Calculated properties

HSE predicts that Pd₆ZnSi(100) (I4/mmm) (4.0 Å thin film) has a theoretical band gap of 0.0 eV.
r²SCAN predicts that Ir_Ru in PrRu₄As₁₂ (Im3̄) (1 of 8 replaced) has a density of states within about 0.4 eV of the Fermi level of 0.537 states/eV per atom, a spin polarisation near the Fermi level of 41.74 %, a net spin moment of the cell of 3.804 μB and a largest spin moment on one atom of 2.080 μB.
r²SCAN gives NaLiH6Si4O12 (Cc) a mean electronic relative permittivity of 2.323 and a long-wavelength refractive index (mean over directions) of 1.524.
GGA-PBEsol predicts that MgAuSb (I4̄m2) ((001) biaxial strain, ε∥ = -2%) has a lattice constant a of 4.470 Å and a lattice constant c of 6.621 Å.
TM gives BaAg₂Zn₂(100) (I4/mmm) (9.4 Å thin film) a work function of 3.2 eV.
mBJ predicts that CaY₂O₄ (Cmcm) (remark: doubtful) has a hole mass (harmonic mean over directions) of 1.661 m_e.
PET-OMat-S (machine-learned potential) predicts that In3GaAl2N3AsP2 (P1) has a volume of 18 Å³/atom.
PET-MAD-S 1.6 (machine-learned potential) gives BaIr₂Sn₂ (P4/nmm) an elastic constant C44 of 34.70 GPa, a Poisson's ratio (Hill average) of 0.343, a longitudinal speed of sound in a polycrystal of 3.563 km/s, a transverse speed of sound in a polycrystal of 1.742 km/s and an elastic Debye temperature of 203.7 K.
r²SCAN+D3(BJ) predicts that Sc_Mo (site 2 of 2) in TaMo₃Se₈ (Imm2) (1 of 6 replaced) has a substitution energy of -0.2 eV.
optB88-vdW gives the (001) facet of calcium peroxide (CaO₂) (Immm) (6.8 Å thin film) an ionization potential of 4.0 eV.
BEEF-vdW predicts that Y₆Bi₃TeSe₂ (C2/m) has a density of states within about 0.4 eV of the Fermi level of 0.446 states/eV per atom.
HSE predicts that Co₅Ga₄Al(110) (P4/mmm) (6.0 Å thin film) has a work function of 4.7 eV.